{"formula": "tetragonal Ru2PtTi", "sg": "P4/mmm", "case": "at the lattice parameters of TiPtNi2", "xc": "r2SCAN", "mean NN distance [Å]": 2.616, "avg. NN distance at the Ru site (12 neighbors) [Å]": 2.618}
{"formula": "Sr4HfGe3O12", "sg": "P-1", "case": "on the lattice of Ca4HfGe3O12", "xc": "PBEsol", "mean NN distance [Å]": 1.993, "avg. NN distance at the Sr site (8 neighbors) [Å]": 2.608}